Computed values

α-cristobalite SiO2(101) with 4.9 single silanols per nm², band of the C-H stretch of CH bonded to two C and Hf (10 modes per cell) at the reacting site before the step O-Hf(C5H5)2Cl* + H2O → O-Hf(C5H5)2(OH)* + HCl (earlier: HfCp2Cl2 binds at O-H and loses Cl as HCl), 1.6 nm² cell by PBEsol (remark: such values missed their lab check in r2SCAN+rVV10) -> harmonic vibrational frequency (intensity-weighted average) 3138 cm-1
Si(110) surface with all other sites capped by H, band of the symmetric Ge-B stretch of BH2 bonded to two Ge (one mode per cell) at the reacting site after the step B2H6(g) → BH3* + BH3(g) (at two bonded surface atoms (bare Ge and bare Ge)), in-plane cell area of 1.3 nm² by rev-vdW-DF2 (remark: the product may have lower forms) -> harmonic frequency 386 cm-1